Simulation summary

Zr₂Ti₂C₃N (R3̄m) was studied in PET-OMAD-S (machine-learned potential), where its G_VRH equals 167.7 GPa, its E_VRH equals 405.3 GPa, its elastic tensor component C11 equals 454.2 GPa, its elastic tensor component C12 equals 120.1 GPa, its elastic tensor component C13 equals 127.4 GPa and its elastic tensor component C33 equals 425.1 GPa. Within GGA-PBEsol, Y4AgAl3 (P4/mmm) is found to have a theoretical electronic band gap of 0.00 eV. Substitutional lanthanum on the strontium site (La_Sr) (site 1 of 2) in Sr₃Fe₂CoO₉ (P3̄m1) (1 of 9 replaced) was studied in GGA-PBEsol, where its density of states within about 0.4 eV of the Fermi energy equals 0.324 states/eV per atom, its electron spin polarization in an energy window around E_F equals -51.73 %, its total spin moment per cell equals 26.9 μ_B and its largest single-site spin moment (m_max) equals 2.547 μ_B. Substitutional nickel on the magnesium site (Ni_Mg) in calcium titanate-type magnesium aluminate (1 of 6 replaced) was studied in GGA-PBEsol, where its total spin moment per cell equals 2 μ_B and its largest single-site spin moment (m_max) equals 1.534 μ_B. Within HSE06 hybrid DFT, Ta₃NbC₄ (Fmm2) is found to have a theoretical electronic band gap of 0.00 eV. Substitutional aluminum on the tin site (Al_Sn) in Ba₅Ga₅Sn (P6̄m2) (1 of 4 replaced) was studied in optPBE-vdW, where its substitution energy equals 1.61 eV. Within HSE03, Sb substituting for Au in A15 V3Au (Pm-3n) (25% Sb) is found to have a density of states within about 0.4 eV of the Fermi energy of 0.789 states/eV per atom. Within r2SCAN meta-GGA, a neutral native lanthanum interstitial (Laᵢ) in La₅Zn₂Sn (I4/mcm) (32-atom host supercell, chemical potentials taken from the elemental phases) is found to have an E_form of 0.96 eV. Within r2SCAN meta-GGA, SiO2 (P-1) is found to have a theoretical largest gap near E_F of 6.579 eV and a theoretical electronic gap between occupied and empty levels of 6.579 eV. As measured, SiO2 (amorphous, fused silica) has a band gap of 9.0 eV (298 K). Substitutional gold on the copper site (Au_Cu) in UCu₂As₂ (P3̄m1) (1 of 12 replaced) was studied in PBEsol+D3(BJ) (remark: doubtful: it includes the strain energy of another functional's geometry), where its substitution energy equals 0.33 eV. Nb₃Mo₂ (I4/mmm) was studied in rev-vdW-DF2, where its density of states within about 0.4 eV of the Fermi energy equals 0.825 states/eV per atom. A neutral native aluminum interstitial (Alᵢ) in Hf₂AlN (R3̄m) (28-atom host supercell) was studied in r2SCAN meta-GGA, where its largest displacement of a host atom equals 0.577 Å. Within DFT-LDA, the (010) surface plane of CsHgBrI₂ (P2₁/m) (film 16.8 angstroms in thickness) (remark: doubtful: it includes the strain energy of another functional's geometry) is found to have a surface formation energy of 0.11 J/m². Neutral hafnium on the scandium site (Hf_Sc) in CaScHf₂N₄ (Imma) (32-atom host supercell, chemical potentials taken from the elemental phases) was studied in PET-OMat-S (machine-learned potential), where its E_form equals 0.39 eV. Within GGA-PBEsol, the (110) surface plane of Sc₄RuZn (P4/mmm) (film 9.1 angstroms in thickness) is found to have a work function of 3.65 eV. Substitutional selenium on the oxygen site (Se_O) (next to 2 Al and 1 Ti) in beta-aluminum titanate (1 of 30 replaced) was studied in HSE06 hybrid DFT, where its theoretical largest gap near E_F equals 3.418 eV and its theoretical electronic gap between occupied and empty levels equals 3.418 eV.